## YCoGa$_{4}$ (space group Cmcm)
DFT-r2SCAN results
ħω_p: 4.47 eV
r.m.s. Fermi speed: 6.38 ×10⁵ m/s
ρ$_{0}$ × λ: 16.5 ×10⁻¹⁶ Ω m²
minimum plasma frequency: 2.95 eV
largest intraband plasma frequency: 5.56 eV
ρλ product along the best axis: 10.5 ×10⁻¹⁶ Ω m²